DFT results

Crystal, Space group, Theory, Remark, Formation energy [eV atom⁻¹]
Hf₄C₂AsSe, P6̄m2, HSE06, doubtful: it includes the strain energy of another functional's geometry, -1.21
ReFeB₂, Amm2, r²SCAN+rVV10, -, -0.22
Sc₂GeS, R3̄m, PBEsol, -, -1.41
YAgZnAl2, I4mm, MACE-MPA-0 (machine-learned potential), -, -0.36
CaMgRh₂Ge₂, P3̄m1, BEEF-vdW, -, -0.66
KReCl₆, R3̄, r2SCAN, -, -1.20
Zr4TiMoN6, P3m1, HSE06, doubtful: it includes the strain energy of another functional's geometry, -1.51
Sc₃InYN₅, R3m, PBEsol, -, -1.53
B4AsP3, P63mc, PBEsol, -, -0.32
AuNiSb₂, P3̄m1, HSE06, doubtful: it includes the strain energy of another functional's geometry, -0.18
HfTaAg, P4/nmm, TM, -, -0.05
CdIn₂SnO₆, R3̄, optB88-vdW, doubtful: it includes the strain energy of another functional's geometry, -1.65